Computed values

At the BLYP level, Sc6Co3AsP2 (C2) shows a density of states within about 0.4 eV of the Fermi level of 0.708 states/eV per atom.
At the HSE06 level, Ti9MnGe7 (P3) (close pair) shows a density of states within about 0.4 eV of the Fermi level of 0.419 states/eV per atom, a spin polarisation near the Fermi level of 0.55 %, a net spin moment of the cell of 4.583 μB and a largest spin moment on one atom of 4.020 μB.
According to mBEEF, Pb incorporated on the Si sublattice in Sc3SiC (Pm-3m) (1/8 substitution) has a density of states within about 0.4 eV of the Fermi level of 0.426 states/eV per atom.
According to HSE06, MoWPd2Pt2 (Pmm2) has a density of states within about 0.4 eV of the Fermi level of 0.425 states/eV per atom.
According to r²SCAN, a neutral Se vacancy in gallium selenide Ga3Se4 (P-43m) (28 atoms per supercell) has a density of states within about 0.4 eV of the Fermi level of 0.029 states/eV per atom.
According to PBEsol, In incorporated on the Si sublattice in linzhiite (FeSi2) (1/16 substitution) has a density of states within about 0.4 eV of the Fermi level of 0.369 states/eV per atom.
At the PBEsol level, neutral interstitial Sr in strontium silver oxide Sr5AgO6 (C2/m) (36 atoms per supercell) (remark: doubtful: a label or description may not fit the structure that was computed) shows a density of states within about 0.4 eV of the Fermi level of 0.243 states/eV per atom.
At the r²SCAN level, La incorporated on the Ca sublattice in calcium palladium phosphide CaPd4P2 (P4_2/mnm) (x_La = 12.5%) shows a density of states within about 0.4 eV of the Fermi level of 0.508 states/eV per atom.
At the r²SCAN+SOC level, Hf6C5 (R-3m) shows a density of states within about 0.4 eV of the Fermi level of 0.401 states/eV per atom.
According to r²SCAN+rVV10, F substituting for O (5-fold site) in MgCu2O3 (Pmmn) (8.33% F) has a density of states within about 0.4 eV of the Fermi level of 0.380 states/eV per atom.
According to PBEsol, a neutral Rh vacancy (site 1 of 5) in intermetallic Rh14CuAl (P4/mmm) (32 atoms per supercell) has a density of states within about 0.4 eV of the Fermi level of 1.273 states/eV per atom.
According to PBEsol, a neutral B vacancy in scandium iridium nickel boride ScIr2NiB (P4/mmm) (30 atoms per supercell) has a density of states within about 0.4 eV of the Fermi level of 0.524 states/eV per atom.
At the r²SCAN+rVV10 level, Fe incorporated on the Cu sublattice (next to 4 Ag and 8 Al) in intermetallic AgCu3Al12 (Fmmm) (1/6 substitution) shows a density of states within about 0.4 eV of the Fermi level of 0.315 states/eV per atom.
At the vdW-DF-cx level, neutral Ga on the Ta site (14-fold site) in tantalum gallium boride Ta5GaB2 (Fmmm) (32 atoms per supercell) shows a density of states within about 0.4 eV of the Fermi level of 0.402 states/eV per atom.
According to HSE06+D3(BJ), Zr4TaS10 (C2/m) has a density of states within about 0.4 eV of the Fermi level of 0.211 states/eV per atom.
According to PBEsol, LuB2C (Pbam) has a density of states within about 0.4 eV of the Fermi level of 0.184 states/eV per atom.
According to PBEsol, Sn incorporated on the Pt sublattice in calcium platinum nickel nitride Ca2PtNiN (P4/mmm) (1/6 substitution) has a density of states within about 0.4 eV of the Fermi level of 0.476 states/eV per atom.
At the SCAN level, intermetallic PdAl2 (Fm-3m) shows a density of states within about 0.4 eV of the Fermi level of 0.363 states/eV per atom.
According to r²SCAN+rVV10, intermetallic HfFe4Pd (F-43m) has a density of states within about 0.4 eV of the Fermi level of 0.676 states/eV per atom, a spin polarisation near the Fermi level of -55.83 % and a largest spin moment on one atom of 2.634 μB.
According to r²SCAN+SOC, a neutral B vacancy (site 1 of 2) in titanium tungsten boride TiWB2 (Amm2) (28 atoms per supercell) has a density of states within about 0.4 eV of the Fermi level of 0.276 states/eV per atom.
According to r²SCAN, Pd3NiSi3Ge (Pm) has a density of states within about 0.4 eV of the Fermi level of 0.280 states/eV per atom and an energy of mixing from Pd3NiGe4 and Pd3NiSi4 in the Pm structure of 3.133 meV/atom.
According to PBEsol, intermetallic LaAgGa6 (P4/mmm) has a density of states within about 0.4 eV of the Fermi level of 0.269 states/eV per atom.
At the r²SCAN+D3(BJ) level, a neutral In-on-Sr antisite (18-fold site) in Sr5InAl8 (R-3m) (28-atom cell) shows a density of states within about 0.4 eV of the Fermi level of 0.410 states/eV per atom.
At the r²SCAN level, Au substituting for Ni in PdNiGe (P4/nmm) (1 in 8) shows a density of states within about 0.4 eV of the Fermi level of 0.314 states/eV per atom.
At the r²SCAN+D3(BJ) level, N incorporated on the S sublattice (site 5 of 10) in tantalum niobium molybdenum sulfide Ta2NbMo2S10 (P1) (1/20 substitution) shows a density of states within about 0.4 eV of the Fermi level of 0.314 states/eV per atom.
At the HSE06 level, neutral interstitial Ba in BaMoSbO6 (P312) (27 atoms per supercell) shows a density of states within about 0.4 eV of the Fermi level of 0.185 states/eV per atom.
At the MS1 level, In substituting for Al in Sr3Al2Sn4 (C2/m) (1 in 6) shows a density of states within about 0.4 eV of the Fermi level of 0.216 states/eV per atom.
According to r²SCAN, Rh incorporated on the Ti sublattice in MoSi2-type Ti2Pd (1/18 substitution) has a density of states within about 0.4 eV of the Fermi level of 0.801 states/eV per atom.
According to HISS, body-centered cubic V has a density of states within about 0.4 eV of the Fermi level of 1.230 states/eV per atom.
According to r²SCAN+SOC, a neutral P vacancy in Zr4GeP2 (P2_1/m) (28 atoms per supercell) has a density of states within about 0.4 eV of the Fermi level of 0.518 states/eV per atom.
At the BEEF-vdW level, a neutral In vacancy in ordered TiIn0.5Ga0.5 (P4/mmm) (32 atoms per supercell) shows a density of states within about 0.4 eV of the Fermi level of 0.857 states/eV per atom.
According to r²SCAN, a neutral C vacancy (site 2 of 2) in titanium ruthenium aluminum carbide Ti6RuAlC4 (P-6m2) (48 atoms per supercell) has a density of states within about 0.4 eV of the Fermi level of 0.406 states/eV per atom.